Relaxed structures from a DFT study of Te on Sb's site at the Sb core of the 30° Shockley partial in GaSb (F-43m)

They can include metastable forms and reference structures, such as a clean host or a free molecule. Learned potentials proposed many of the starting structures, and made any amorphous part.

The defect in the dipole's cell (Ga288Sb287Te, net moment 1 μB), relaxed in r2SCAN:
576
Lattice="23.1983 -21.2788 1.0439 21.9976 21.2788 -0.9209 0 0 17.3492" pbc="T T T"
Sb 13.518 10.179 -0.391
Ga 16.044 11.053 -0.25
Ga 31.081 11.071 -0.309
Sb 18.604 6.634 -0.201
Sb 26.133 6.626 -0.164
Ga 21.115 7.51 -0.164
Ga 28.628 7.508 -0.221
Sb 21.088 10.166 -0.176
Sb 28.596 10.162 -0.224
Ga 23.595 11.048 -0.169
Sb 16.071 13.718 -0.219
Ga 26.097 14.597 -0.159
Ga 18.666 3.978 -0.131
Ga 26.204 3.973 -0.107
Sb 23.598 13.706 -0.129
Ga 18.594 14.596 -0.142
Sb 18.659 17.253 -0.052
Sb 26.133 17.253 -0.077
Ga 16.417 0.434 0.047
Ga 23.832 0.433 0.047
Ga 21.181 18.154 -0.022
Sb 13.939 -0.436 0.093
Ga 14.101 -3.08 0.277
Ga 29.066 -3.097 0.262
Sb 31.693 -7.504 0.431
Sb 34.228 -3.878 0.433
Ga 11.599 -6.853 0.505
Ga 34.211 -6.564 0.534
Te 11.592 -4.155 0.517
Sb 9.061 -7.567 0.648
Ga 6.617 -3.095 0.791
Ga 36.774 -3.038 0.93
Sb 6.716 -0.431 0.987
Ga 4.26 0.466 1.053
Sb 44.591 -0.458 1.187
Ga 42.117 0.446 1.25
Sb 4.572 3.115 1.311
Sb 36.934 -0.392 1.409
Ga 7.13 3.974 1.382
Sb 7.185 6.64 1.481
Ga 37.317 4.054 1.623
Sb 37.356 6.693 1.659
Ga 9.72 7.494 1.684
Sb 12.349 3.033 1.83
Sb 34.832 3.22 1.826
Ga 32.362 7.563 1.799
Sb 32.342 10.204 1.83
Ga 12.257 11.096 1.75
Ga 14.855 3.967 1.942
Sb 14.809 6.629 1.858
Sb 29.888 6.635 1.937
Sb 17.311 10.174 1.932
Ga 29.949 3.979 2.004
Sb 22.374 6.624 2.013
Ga 17.326 7.513 1.953
Ga 24.876 7.503 2.005
Sb 24.842 10.157 1.996
Ga 27.34 11.036 1.955
Ga 19.827 11.052 1.989
Sb 19.842 13.711 2.03
Sb 27.327 13.687 1.993
Ga 22.352 14.598 2.05
Sb 10.288 -0.639 2.1
Sb 32.52 -0.437 2.13
Sb 19.941 3.091 2.061
Sb 27.464 3.088 2.064
Ga 22.443 3.97 2.074
Sb 22.404 17.254 2.14
Ga 24.91 18.159 2.119
Sb 25.134 -0.454 2.206
Ga 20.091 0.442 2.229
Ga 27.625 0.434 2.165
Sb 17.6 -0.444 2.271
Ga 12.673 0.414 2.266
Sb 20.263 -18.167 2.384
Ga 22.767 -17.267 2.352
Sb 22.835 -14.612 2.431
Ga 25.347 -13.726 2.442
Ga 22.834 -6.64 2.436
Sb 22.77 -3.987 2.364
Ga 17.746 -3.094 2.379
Ga 25.274 -3.106 2.37
Ga 17.851 -13.71 2.494
Sb 17.857 -11.06 2.519
Sb 25.371 -11.068 2.472
Ga 20.355 -10.177 2.471
Ga 27.887 -10.189 2.519
Sb 20.332 -7.524 2.451
Sb 27.879 -7.529 2.491
Ga 15.323 -6.661 2.525
Sb 15.257 -4.006 2.475
Sb 30.353 -3.981 2.474
Ga 32.863 -3.054 2.529
Ga 30.394 -6.64 2.573
Sb 32.943 -11.102 2.681
Ga 12.847 -10.217 2.653
Sb 12.84 -7.566 2.7
Sb 35.478 -7.503 2.738
Ga 34.809 0.706 2.66
Ga 10.271 -3.154 2.766
Ga 7.819 -6.715 2.852
Sb 7.815 -4.076 2.91
Ga 38.01 -6.654 2.982
Sb 38.065 -3.993 3.072
Ga 40.614 -3.127 3.17
Sb 3.052 -0.453 3.22
Ga 8.113 0.433 3.156
Ga 0.578 0.454 3.286
Sb 40.887 -0.473 3.404
Ga 38.421 0.392 3.506
Sb 8.417 3.071 3.557
Sb 38.539 3.084 3.734
Ga 36.111 7.563 3.843
Ga 10.985 3.882 3.918
Sb 10.993 6.574 3.89
Sb 13.517 10.179 3.948
Ga 33.627 4.171 3.986
Sb 33.591 6.778 3.981
Ga 13.513 7.499 4
Ga 31.092 11.047 4.028
Sb 18.598 6.629 4.138
Ga 28.634 7.514 4.113
Sb 28.597 10.164 4.112
Ga 16.04 11.06 4.089
Sb 16.061 13.727 4.123
Sb 16.15 3.087 4.153
Sb 31.21 3.091 4.156
Ga 18.663 3.973 4.21
Ga 26.205 3.968 4.227
Sb 26.141 6.623 4.17
Ga 21.11 7.507 4.174
Sb 21.086 10.164 4.16
Ga 23.593 11.048 4.168
Sb 23.6 13.705 4.207
Ga 18.585 14.597 4.202
Ga 26.102 14.594 4.181
Ga 31.278 0.409 4.308
Sb 23.713 3.086 4.252
Sb 18.64 17.255 4.299
Sb 26.143 17.252 4.261
Ga 21.159 18.154 4.323
Sb 28.809 -0.456 4.387
Sb 21.392 -0.449 4.384
Ga 16.3 0.442 4.422
Ga 23.879 0.435 4.365
Sb 23.999 -18.161 4.514
Ga 26.523 -17.263 4.529
Sb 19.011 -3.99 4.547
Ga 21.505 -3.101 4.518
Sb 13.801 -0.469 4.523
Ga 19.022 -17.274 4.572
Sb 19.085 -14.616 4.644
Sb 26.597 -14.606 4.615
Ga 21.585 -13.726 4.607
Sb 21.602 -11.068 4.636
Ga 24.108 -10.184 4.636
Sb 24.091 -7.529 4.614
Ga 26.602 -6.652 4.643
Ga 19.079 -6.642 4.619
Sb 26.545 -3.997 4.562
Ga 14.012 -3.111 4.647
Ga 29.051 -3.101 4.605
Ga 29.123 -13.73 4.68
Sb 29.158 -11.064 4.702
Ga 16.607 -10.182 4.696
Sb 16.586 -7.532 4.684
Sb 14.118 -11.08 4.791
Ga 31.684 -10.181 4.822
Sb 31.699 -7.504 4.767
Sb 34.246 -3.881 4.767
Ga 11.55 -6.679 4.87
Ga 34.219 -6.566 4.867
Sb 11.546 -4.02 4.892
Sb 9.072 -7.585 4.992
Ga 6.647 -3.136 5.135
Ga 36.816 -3.081 5.246
Ga 34.897 0.7 5.172
Sb 6.831 -0.473 5.296
Ga 4.355 0.457 5.376
Sb 44.51 -0.457 5.558
Ga 42.032 0.447 5.637
Sb 4.584 3.114 5.643
Sb 37.179 -0.462 5.691
Ga 7.129 3.989 5.708
Sb 7.186 6.65 5.813
Ga 37.344 4.06 5.916
Sb 37.365 6.697 5.988
Ga 9.722 7.499 6.019
Sb 34.874 3.198 6.075
Ga 12.256 11.099 6.088
Sb 12.316 3.027 6.177
Sb 14.798 6.617 6.2
Ga 32.354 7.57 6.185
Sb 32.342 10.206 6.191
Ga 14.844 3.949 6.285
Ga 29.939 3.982 6.303
Sb 22.378 6.625 6.348
Sb 29.881 6.637 6.277
Ga 17.32 7.505 6.29
Ga 24.879 7.502 6.338
Sb 17.308 10.167 6.267
Sb 24.841 10.155 6.332
Ga 19.826 11.045 6.326
Ga 27.339 11.031 6.294
Sb 27.324 13.681 6.335
Sb 32.746 -0.379 6.411
Sb 19.95 3.092 6.396
Sb 27.457 3.086 6.404
Ga 22.45 3.971 6.41
Sb 19.843 13.703 6.363
Ga 22.352 14.594 6.384
Ga 24.908 18.158 6.45
Sb 17.656 -0.454 6.549
Ga 20.133 0.444 6.531
Ga 27.577 0.433 6.545
Sb 22.405 17.251 6.469
Sb 25.101 -0.459 6.568
Sb 20.246 -18.166 6.728
Ga 22.755 -17.265 6.694
Sb 22.766 -3.99 6.702
Ga 17.764 -3.105 6.712
Ga 25.268 -3.11 6.708
Ga 12.558 0.419 6.733
Sb 22.828 -14.609 6.771
Ga 17.857 -13.707 6.825
Ga 25.339 -13.718 6.782
Sb 25.371 -11.06 6.809
Ga 20.355 -10.176 6.81
Sb 20.33 -7.524 6.792
Sb 27.888 -7.518 6.827
Ga 22.831 -6.643 6.776
Sb 15.284 -4.015 6.793
Sb 30.376 -3.958 6.805
Sb 17.857 -11.058 6.856
Ga 27.889 -10.18 6.858
Ga 15.326 -6.667 6.857
Ga 30.407 -6.624 6.905
Ga 32.891 -3.015 6.85
Sb 32.943 -11.099 7.019
Ga 12.854 -10.237 6.969
Sb 12.85 -7.6 6.97
Sb 35.472 -7.5 7.08
Ga 10.301 -3.257 7.147
Ga 7.816 -6.726 7.183
Ga 38.002 -6.65 7.333
Sb 7.815 -4.089 7.274
Sb 38.045 -3.986 7.44
Ga 40.588 -3.114 7.521
Sb 3.069 -0.452 7.514
Ga 7.92 0.479 7.538
Ga 0.603 0.458 7.585
Sb 10.281 -0.664 7.74
Sb 40.762 -0.45 7.799
Ga 38.276 0.485 7.943
Sb 8.388 3.092 7.898
Sb 38.508 3.145 8.087
Sb 10.984 6.582 8.23
Ga 36.113 7.553 8.182
Ga 10.975 3.895 8.266
Ga 33.641 4.004 8.298
Sb 33.627 6.661 8.306
Ga 13.509 7.501 8.338
Sb 13.517 10.18 8.284
Ga 16.043 11.053 8.424
Ga 31.076 11.062 8.365
Sb 16.172 3.088 8.487
Sb 31.175 3.118 8.483
Ga 18.675 3.984 8.542
Sb 18.607 6.637 8.474
Sb 26.131 6.623 8.51
Ga 21.118 7.512 8.51
Ga 28.626 7.502 8.453
Sb 21.088 10.167 8.498
Sb 28.593 10.153 8.45
Ga 23.594 11.047 8.505
Sb 16.069 13.717 8.456
Sb 23.593 13.703 8.546
Ga 18.592 14.595 8.533
Ga 26.092 14.59 8.517
Ga 31.404 0.475 8.554
Sb 23.712 3.084 8.592
Ga 26.204 3.97 8.566
Sb 26.12 17.245 8.599
Sb 18.655 17.253 8.624
Sb 21.358 -0.452 8.733
Sb 28.912 -0.448 8.686
Ga 23.842 0.432 8.718
Ga 16.465 0.451 8.716
Ga 21.176 18.153 8.657
Sb 24.004 -18.159 8.846
Sb 14.02 -0.481 8.787
Ga 19.017 -17.267 8.918
Ga 26.525 -17.26 8.859
Sb 26.598 -14.604 8.947
Ga 21.581 -13.723 8.948
Sb 19.013 -3.992 8.89
Sb 26.553 -3.987 8.897
Ga 21.505 -3.103 8.86
Ga 29.064 -3.097 8.936
Sb 19.079 -14.61 8.985
Ga 29.124 -13.732 9.018
Sb 21.603 -11.066 8.975
Sb 29.157 -11.065 9.04
Ga 16.599 -10.191 9.035
Ga 24.11 -10.181 8.975
Sb 16.576 -7.54 9.022
Sb 24.097 -7.524 8.951
Ga 19.07 -6.645 8.96
Ga 26.608 -6.644 8.979
Ga 14.039 -3.141 8.965
Sb 14.104 -11.08 9.133
Sb 31.692 -7.501 9.106
Sb 34.227 -3.877 9.107
Ga 31.681 -10.179 9.159
Ga 11.61 -6.827 9.176
Ga 34.211 -6.563 9.208
Sb 11.631 -4.214 9.184
Sb 9.081 -7.585 9.322
Ga 6.607 -3.126 9.462
Ga 36.774 -3.036 9.605
Sb 6.647 -0.452 9.648
Ga 4.209 0.481 9.738
Sb 44.572 -0.459 9.871
Ga 42.103 0.448 9.93
Sb 4.565 3.123 9.987
Sb 36.934 -0.391 10.084
Ga 7.123 3.988 10.063
Sb 7.18 6.65 10.158
Ga 37.317 4.055 10.301
Sb 37.355 6.694 10.338
Ga 9.716 7.504 10.361
Ga 12.257 11.098 10.425
Sb 12.362 3.05 10.495
Sb 34.832 3.22 10.502
Sb 14.814 6.637 10.532
Ga 32.361 7.56 10.474
Sb 32.344 10.199 10.502
Ga 14.871 3.977 10.615
Sb 29.888 6.632 10.612
Ga 17.332 7.518 10.627
Sb 17.313 10.177 10.607
Ga 27.342 11.037 10.627
Sb 10.372 -0.671 10.685
Sb 19.949 3.093 10.734
Sb 27.464 3.087 10.739
Ga 22.449 3.973 10.747
Ga 29.948 3.977 10.679
Sb 22.378 6.626 10.687
Ga 24.878 7.505 10.679
Sb 24.844 10.158 10.67
Ga 19.829 11.054 10.664
Sb 19.841 13.712 10.705
Sb 27.333 13.688 10.664
Ga 22.351 14.597 10.725
Sb 32.519 -0.436 10.806
Ga 27.624 0.433 10.841
Sb 22.404 17.254 10.817
Ga 24.91 18.155 10.797
Sb 17.641 -0.45 10.931
Sb 25.134 -0.455 10.883
Ga 12.744 0.441 10.894
Ga 20.119 0.445 10.897
Ga 22.762 -17.265 11.029
Sb 22.772 -3.987 11.04
Ga 25.274 -3.106 11.046
Sb 20.258 -18.166 11.06
Sb 22.831 -14.609 11.107
Ga 25.343 -13.724 11.12
Sb 25.369 -11.066 11.148
Ga 20.354 -10.177 11.147
Sb 20.332 -7.525 11.127
Ga 22.834 -6.641 11.112
Sb 15.287 -4.015 11.133
Sb 30.352 -3.98 11.149
Ga 17.766 -3.102 11.055
Ga 17.85 -13.71 11.171
Sb 17.855 -11.06 11.195
Ga 27.884 -10.186 11.197
Sb 27.877 -7.527 11.167
Ga 15.323 -6.667 11.198
Ga 30.393 -6.639 11.248
Ga 32.862 -3.054 11.203
Ga 12.854 -10.235 11.33
Ga 10.336 -3.259 11.287
Ga 34.809 0.706 11.336
Sb 32.942 -11.095 11.356
Sb 12.848 -7.596 11.354
Sb 35.477 -7.501 11.413
Ga 7.826 -6.711 11.504
Sb 7.844 -4.07 11.574
Ga 38.01 -6.653 11.657
Sb 38.064 -3.992 11.747
Ga 8.119 0.447 11.702
Ga 40.613 -3.127 11.847
Sb 3.035 -0.456 11.904
Ga 0.565 0.456 11.967
Sb 40.882 -0.473 12.085
Ga 38.418 0.392 12.185
Sb 8.437 3.068 12.215
Sb 38.538 3.084 12.412
Ga 36.111 7.564 12.527
Ga 11.004 3.895 12.588
Sb 10.996 6.582 12.559
Sb 13.519 10.182 12.622
Ga 33.626 4.171 12.662
Sb 33.59 6.779 12.656
Ga 13.518 7.503 12.675
Ga 31.093 11.051 12.696
Sb 16.161 3.094 12.826
Sb 31.209 3.091 12.832
Sb 18.604 6.634 12.812
Sb 26.142 6.624 12.845
Ga 21.115 7.512 12.848
Ga 28.635 7.516 12.786
Sb 21.091 10.168 12.835
Sb 28.598 10.167 12.785
Ga 16.042 11.063 12.764
Ga 23.597 11.051 12.842
Sb 16.062 13.729 12.798
Ga 26.109 14.598 12.849
Sb 23.714 3.087 12.928
Ga 18.672 3.979 12.882
Ga 26.205 3.969 12.902
Sb 23.606 13.709 12.88
Ga 18.586 14.598 12.878
Sb 26.164 17.256 12.933
Ga 23.88 0.436 13.044
Ga 31.277 0.409 12.985
Sb 18.641 17.255 12.975
Ga 21.161 18.154 13
Sb 13.863 -0.469 13.133
Sb 28.807 -0.456 13.064
Sb 21.394 -0.448 13.065
Ga 16.344 0.45 13.063
Sb 23.997 -18.16 13.19
Ga 19.02 -17.273 13.249
Ga 26.52 -17.262 13.208
Sb 19.019 -3.991 13.228
Sb 26.544 -3.996 13.239
Ga 21.511 -3.1 13.198
Sb 19.084 -14.615 13.321
Sb 26.595 -14.605 13.291
Ga 21.584 -13.725 13.285
Sb 21.601 -11.067 13.313
Ga 24.107 -10.183 13.313
Sb 24.091 -7.528 13.291
Ga 26.601 -6.65 13.32
Ga 19.081 -6.643 13.297
Ga 14.025 -3.115 13.283
Ga 29.051 -3.101 13.281
Ga 29.121 -13.729 13.362
Sb 29.158 -11.063 13.379
Ga 16.607 -10.183 13.374
Sb 16.587 -7.534 13.357
Sb 31.698 -7.503 13.442
Sb 34.245 -3.881 13.442
Sb 14.118 -11.079 13.476
Ga 31.683 -10.18 13.499
Ga 11.556 -6.678 13.499
Ga 34.219 -6.566 13.542
Sb 11.555 -4.02 13.503
Sb 9.076 -7.58 13.651
Ga 6.675 -3.133 13.79
Ga 34.896 0.7 13.849
Ga 36.815 -3.082 13.921
Sb 6.9 -0.47 13.908
Ga 4.404 0.452 14.018
Sb 44.51 -0.457 14.24
Ga 42.032 0.447 14.316
Sb 4.595 3.109 14.313
Sb 37.177 -0.463 14.369
Ga 7.143 3.97 14.384
Sb 7.194 6.637 14.483
Ga 37.344 4.059 14.595
Sb 37.365 6.697 14.668
Ga 9.726 7.495 14.696
Sb 12.336 3.046 14.834
Sb 34.874 3.198 14.751
Ga 12.257 11.098 14.763
Sb 14.807 6.627 14.874
Ga 32.355 7.574 14.86
Sb 17.313 10.173 14.941
Sb 32.339 10.213 14.863
Ga 14.855 3.963 14.958
Ga 29.939 3.984 14.979
Sb 22.379 6.626 15.023
Sb 29.881 6.64 14.951
Ga 17.326 7.513 14.964
Ga 24.88 7.504 15.012
Sb 24.844 10.157 15.006
Ga 19.83 11.05 15
Ga 27.342 11.035 14.966
Sb 19.849 13.707 15.038
Sb 27.327 13.686 15.007
Sb 32.745 -0.379 15.086
Sb 19.948 3.093 15.072
Sb 27.457 3.088 15.079
Ga 22.449 3.972 15.086
Ga 22.359 14.598 15.057
Sb 22.417 17.254 15.142
Ga 24.924 18.162 15.119
Sb 25.098 -0.457 15.248
Sb 17.641 -0.447 15.228
Ga 20.123 0.444 15.21
Ga 27.575 0.434 15.223
Ga 12.553 0.421 15.262
Sb 20.248 -18.166 15.403
Ga 22.756 -17.266 15.371
Sb 22.829 -14.61 15.447
Sb 15.276 -4.014 15.446
Sb 22.767 -3.988 15.383
Ga 17.761 -3.096 15.386
Ga 25.269 -3.108 15.387
Ga 17.857 -13.706 15.503
Ga 25.34 -13.719 15.46
Sb 17.858 -11.057 15.534
Sb 25.372 -11.061 15.485
Ga 20.356 -10.176 15.487
Ga 27.889 -10.18 15.535
Sb 20.33 -7.523 15.47
Sb 27.889 -7.519 15.503
Ga 15.332 -6.666 15.531
Ga 22.831 -6.641 15.453
Sb 30.376 -3.958 15.481
Ga 32.891 -3.016 15.526
Ga 12.847 -10.218 15.649
Sb 12.843 -7.568 15.63
Ga 30.408 -6.624 15.581
Sb 32.945 -11.102 15.694
Ga 10.273 -3.175 15.685
Sb 35.473 -7.501 15.754
Ga 7.819 -6.72 15.838
Ga 38.002 -6.65 16.008
Sb 7.825 -4.083 15.954
Sb 38.045 -3.986 16.114
Ga 40.589 -3.115 16.196
Sb 3.113 -0.449 16.171
Ga 7.993 0.444 16.176
Sb 10.373 -0.641 16.297
Ga 0.636 0.455 16.25
Sb 40.763 -0.452 16.476
Ga 38.277 0.483 16.62
Sb 8.405 3.069 16.568
Sb 38.511 3.142 16.761
Ga 10.985 3.879 16.936
Sb 10.99 6.57 16.903
Ga 36.11 7.56 16.857
Ga 33.641 4.006 16.972
Sb 33.626 6.664 16.981
Ga 13.51 7.5 17.012
Ga 31.405 0.476 17.229
Sb 16.162 3.081 17.164
Sb 31.175 3.12 17.158
Sb 23.711 3.086 17.268
Sb 21.343 -0.449 17.415
Sb 28.913 -0.447 17.361
Sb 24.013 -18.162 17.518
Ga 26.536 -17.267 17.533
Ga 21.498 -3.099 17.536
Ga 19.018 -17.269 17.593
Sb 26.604 -14.609 17.62
Ga 21.583 -13.724 17.624
Sb 24.099 -7.525 17.627
Ga 19.069 -6.64 17.635
Sb 19.002 -3.986 17.567
Sb 26.555 -3.987 17.573
Sb 19.081 -14.611 17.66
Ga 29.131 -13.74 17.69
Sb 21.605 -11.067 17.65
Sb 29.16 -11.072 17.713
Ga 16.598 -10.188 17.711
Ga 24.112 -10.181 17.65
Sb 16.575 -7.535 17.699
Ga 26.609 -6.644 17.654
Sb 14.1 -11.068 17.809
Ga 31.683 -10.183 17.834
